Simulation summary

TiSi2O6 (amorphous), one Ne atom | r2SCAN on r2SCAN+rVV10 geometries (remark: not checked against measurements; a learned potential made the glass) | gas permeation barrier, taken as the maximum insertion energy along the easiest path through the glass with respect to the free gas (median of 5 supercells): 0.47 eV
Sc2O3 (amorphous), one Ar atom, at one cell's bottleneck, in a ring of 4 Sc and 4 O atoms, centred 1.98 Å from the nearest atom of the undisturbed glass, closest contact Ar to O 2.38 Å | rev-vdW-DF2 on r2SCAN+rVV10 geometries (remark: not checked against measurements; a learned potential made the glass; bonds of the glass change; a lower path may be missing) | permeation activation energy EP (maximum along the most favorable pathway through the glass, measured from the free gas): 5.25 eV | diffusion activation energy ED (maximum along the most favourable pathway through the glass, measured from the most stable site): 3.13 eV
MgAl2O4 (amorphous), one triplet O2 molecule, at the bottleneck in one periodic cell, closest contact 1.90 Å between O of the gas and Al of the glass, opening centred 1.03 Å from the nearest atom of the undisturbed structure | PBE0-D3(BJ) on r2SCAN+rVV10 geometries (remark: not checked against measurements; a learned potential made the glass; bonds of the glass change; the search can miss sites where the gas takes an electron or reacts; for the intact gas, which may also react with the glass; the gas reacts beyond the saddle; the barrier is only a lower bound for its path; the gas is partly an ion, which semilocal DFT favours; some of the gas's spin passes to the glass; a lower path may be missing) | permeation activation energy EP (maximum along the most favorable pathway through the glass, measured from the free gas): 3.58 eV | diffusion activation energy ED (maximum along the most favourable pathway through the glass, measured from the most stable site): 2.61 eV
MgSiO3 (amorphous), one H2O molecule, at one cell's bottleneck, in a ring of 2 Mg, 5 Si and 7 O atoms, centred 1.65 Å from the nearest atom of the undisturbed glass, closest contact H to O 1.65 Å | rev-vdW-DF2 on r2SCAN+rVV10 geometries (remark: not checked against measurements; a learned potential made the glass; for the intact gas, which may also react with the glass; a lower path may be missing) | permeation activation energy EP (maximum along the most favorable pathway through the glass, measured from the free gas): 0.62 eV | diffusion activation energy ED (maximum along the most favourable pathway through the glass, measured from the most stable site): 1.93 eV
amorphous hydrogenated silicon-rich nitride (SiN:H) with 13 atomic percent hydrogen (simulation cell Si52N56H16), one He atom, at one cell's bottleneck, in a ring of 4 Si and 4 N atoms, centred 1.87 Å from the nearest atom of the undisturbed glass, closest contact He to N 2.01 Å | r2SCAN+rVV10 (remark: not checked against measurements; the glass is a bond-switching model) | permeation activation energy EP (maximum along the most favorable pathway through the glass, measured from the free gas): 2.07 eV | diffusion activation energy ED (maximum along the most favourable pathway through the glass, measured from the most stable site): 2.12 eV | zero-point energy correction to the permeation barrier: 0.10 eV
Y2Si2O7 (amorphous), one He atom | r2SCAN on r2SCAN+rVV10 geometries (remark: not checked against measurements; a learned potential made the glass) | gas permeation barrier, taken as the maximum insertion energy along the easiest path through the glass with respect to the free gas (median of 5 supercells): 1.27 eV | median diffusion barrier over 5 cells (highest point on the lowest-barrier path through the glass, relative to the lowest-energy site): 1.17 eV
ZrSiO4 (amorphous), one N2 molecule | r2SCAN on r2SCAN+rVV10 geometries (remark: not checked against measurements; a learned potential made the glass; in some cells what the saddle joins is unconfirmed, or the barrier is only a lower bound for its path) | gas permeation barrier, taken as the maximum insertion energy along the easiest path through the glass with respect to the free gas (median of 5 supercells): 2.49 eV | median diffusion barrier over 5 cells (highest point on the lowest-barrier path through the glass, relative to the lowest-energy site): 2.20 eV
Al2O3 (amorphous), one triplet O2 molecule, at the bottleneck in one periodic cell, closest contact 1.92 Å between O of the gas and Al of the glass, opening centred 1.63 Å from the nearest atom of the undisturbed structure | r2SCAN+rVV10 (remark: not checked against measurements; a learned potential made the glass; bonds of the glass change; the search can miss sites where the gas takes an electron or reacts; for the intact gas, which may also react with the glass; the gas reacts beyond the saddle; the gas is partly an ion, which semilocal DFT favours; some of the gas's spin passes to the glass; a lower path may be missing) | permeation activation energy EP (maximum along the most favorable pathway through the glass, measured from the free gas): 4.72 eV | diffusion activation energy ED (maximum along the most favourable pathway through the glass, measured from the most stable site): 4.21 eV | zero-point energy correction to the permeation barrier: 0.05 eV
amorphous As2Se3, one H2 molecule, at one cell's bottleneck, centred 2.39 Å from the nearest atom of the undisturbed glass, closest contact H to Se 2.46 Å | r2SCAN+rVV10 (remark: not checked against measurements; a learned potential made the glass; a lower path may be missing; the top is approximate, as no saddle converged) | permeation activation energy EP (maximum along the most favorable pathway through the glass, measured from the free gas): 0.45 eV | diffusion activation energy ED (maximum along the most favourable pathway through the glass, measured from the most stable site): 0.57 eV | zero-point energy correction to the permeation barrier: 0.09 eV
CaMgSi2O6 (amorphous), one He atom, at one cell's bottleneck, in a ring of 3 Ca, 1 Mg, 2 Si and 6 O atoms, centred 1.56 Å from the nearest atom of the undisturbed glass, closest contact He to O 2.15 Å | PBE0-D3(BJ) on r2SCAN+rVV10 geometries (remark: not checked against measurements; a learned potential made the glass; bonds of the glass change) | permeation activation energy EP (maximum along the most favorable pathway through the glass, measured from the free gas): 0.86 eV | diffusion activation energy ED (maximum along the most favourable pathway through the glass, measured from the most stable site): 0.92 eV
Na2Si2O5 (amorphous), one triplet O2 molecule | PBE0-D3(BJ) on r2SCAN+rVV10 geometries (remark: not checked against measurements; a learned potential made the glass; the search can miss sites where the gas takes an electron or reacts; in some cells a lower path may be missing, or one of the path's saddles is unconfirmed, so the barrier may be too low) | gas permeation barrier, taken as the maximum insertion energy along the easiest path through the glass with respect to the free gas (median of 5 supercells): 1.57 eV | median diffusion barrier over 5 cells (highest point on the lowest-barrier path through the glass, relative to the lowest-energy site): 1.42 eV
Si28B6P4O75 glass (a borophosphosilicate with Si, B and P in the atomic proportions 14:3:2), one NO molecule, at one cell's bottleneck, in a ring of 7 Si, 1 B, 1 P and 9 O atoms, centred 2.21 Å from the nearest atom of the undisturbed glass, closest contact N to B 2.52 Å | PBE0-D3(BJ) on r2SCAN+rVV10 geometries (remark: not checked against measurements; the glass is a bond-switching model; the search can miss sites where the gas takes an electron or reacts) | permeation activation energy EP (maximum along the most favorable pathway through the glass, measured from the free gas): 0.56 eV | diffusion activation energy ED (maximum along the most favourable pathway through the glass, measured from the most stable site): 0.81 eV
OH-containing amorphous SiO2 (OH/Si molar ratio 1/6, cell composition Si36O75H6), one Cl2 molecule, at one cell's bottleneck, in a ring of 10 Si and 10 O atoms, centred 1.65 Å from the nearest atom of the undisturbed glass, closest contact Cl to H 2.58 Å | r2SCAN on r2SCAN+rVV10 geometries (remark: not checked against measurements; the glass is a bond-switching model) | permeation activation energy EP (maximum along the most favorable pathway through the glass, measured from the free gas): 1.68 eV | diffusion activation energy ED (maximum along the most favourable pathway through the glass, measured from the most stable site): 1.89 eV
InGaZnO4 (amorphous), one N2 molecule, at the bottleneck in one periodic cell, closest contact 1.60 Å between N of the gas and O of the glass, opening centred 1.98 Å from the nearest atom of the undisturbed structure | PBE0-D3(BJ) on r2SCAN+rVV10 geometries (remark: not checked against measurements; a learned potential made the glass; bonds of the glass change; the gas reacts beyond the saddle; the gas is partly an ion, which semilocal DFT favours; a lower path may be missing) | permeation activation energy EP (maximum along the most favorable pathway through the glass, measured from the free gas): 4.12 eV | diffusion activation energy ED (maximum along the most favourable pathway through the glass, measured from the most stable site): 2.86 eV
amorphous HfAl2O5, one Ne atom, at one cell's bottleneck, in a ring of 2 Al, 2 Hf and 4 O atoms, centred 1.65 Å from the nearest atom of the undisturbed glass, closest contact Ne to Al 2.15 Å | rev-vdW-DF2 on r2SCAN+rVV10 geometries (remark: not checked against measurements; a learned potential made the glass) | permeation activation energy EP (maximum along the most favorable pathway through the glass, measured from the free gas): 3.16 eV | diffusion activation energy ED (maximum along the most favourable pathway through the glass, measured from the most stable site): 2.46 eV
amorphous Si42C10O64 cell representing H-free SiOC with 9 at.% C, one NO molecule, at one cell's bottleneck, in a ring of 8 Si, 1 C and 7 O atoms, centred 2.29 Å from the nearest atom of the undisturbed glass, closest contact O to O 2.50 Å | rev-vdW-DF2 on r2SCAN+rVV10 geometries (remark: not checked against measurements; the glass is a bond-switching model; the search can miss sites where the gas takes an electron or reacts; the barrier is only a lower bound for its path) | permeation activation energy EP (maximum along the most favorable pathway through the glass, measured from the free gas): 0.55 eV | diffusion activation energy ED (maximum along the most favourable pathway through the glass, measured from the most stable site): 0.91 eV
porous low-k organosilicate glass (SiCOH) with two methyl groups per three Si atoms (simulated as Si27C18O45H54), one NO molecule, at the bottleneck in one periodic cell, closest contact 2.86 Å between N of the gas and H of the glass, opening centred 2.99 Å from the nearest atom of the undisturbed structure | PBE0-D3(BJ) on r2SCAN+rVV10 geometries (remark: not checked against measurements; the glass is a bond-switching model; the search can miss sites where the gas takes an electron or reacts; a lower path may be missing; the top is approximate, as no saddle converged) | permeation activation energy EP (maximum along the most favorable pathway through the glass, measured from the free gas): -0.13 eV | diffusion activation energy ED (maximum along the most favourable pathway through the glass, measured from the most stable site): 0.10 eV
SiOₓ glass (x = 1.5, simulated as Si44O66), one Ar atom | r2SCAN+rVV10 (remark: not checked against measurements; the glass is a bond-switching model; in some cells the top is approximate, as no saddle converged) | gas permeation barrier, taken as the maximum insertion energy along the easiest path through the glass with respect to the free gas (median of 5 supercells): 1.26 eV | zero-point-corrected permeation barrier (maximum along the most favorable pathway through the glass, referenced to the isolated gas-phase species, median of 5 simulation cells): 1.29 eV | median diffusion barrier over 5 cells (highest point on the lowest-barrier path through the glass, relative to the lowest-energy site): 1.52 eV | median ZPE-corrected diffusion barrier over 5 cells, from the most stable site to the highest point of the easiest path through the amorphous network: 1.53 eV
hydrogenated amorphous silicon, with 10% H (modelled as H12Si108), one Kr atom | rev-vdW-DF2 on r2SCAN+rVV10 geometries (remark: not checked against measurements; a learned potential made the glass; in some cells a lower path may be missing) | gas permeation barrier, taken as the maximum insertion energy along the easiest path through the glass with respect to the free gas (median of 5 supercells): 4.44 eV | median diffusion barrier over 5 cells (highest point on the lowest-barrier path through the glass, relative to the lowest-energy site): 4.69 eV
amorphous TiO2, one H2O molecule, at one cell's bottleneck, in a ring of 7 Ti and 7 O atoms, centred 1.6 Å from the nearest atom of the undisturbed glass, closest contact H to O 1.48 Å | r2SCAN+rVV10 (remark: not checked against measurements; a learned potential made the glass; bonds of the glass change; for the intact gas, which may also react with the glass; a lower path may be missing) | permeation activation energy EP (maximum along the most favorable pathway through the glass, measured from the free gas): 1.54 eV | diffusion activation energy ED (maximum along the most favourable pathway through the glass, measured from the most stable site): 2.26 eV | zero-point energy correction to the permeation barrier: 0.11 eV
Zr2Al2O7 (amorphous), one Kr atom, at the bottleneck in one periodic cell, closest contact 2.64 Å between Kr of the gas and O of the glass, opening centred 1.01 Å from the nearest atom of the undisturbed structure | r2SCAN on r2SCAN+rVV10 geometries (remark: not checked against measurements; a learned potential made the glass; bonds of the glass change; the gas only turns or shifts at the saddle; the barrier is only a lower bound for its path; a lower path may be missing) | permeation activation energy EP (maximum along the most favorable pathway through the glass, measured from the free gas): 6.93 eV | diffusion activation energy ED (maximum along the most favourable pathway through the glass, measured from the most stable site): 4.72 eV